Computed values

We ran ωB97X-D3(BJ) on gaseous Nb(SH)⁻ (quartet, anion of: (sulfanyl)niobium) (remark: a ground state's spin is unsure) and found that its Nb–S distance is 2.411 Å.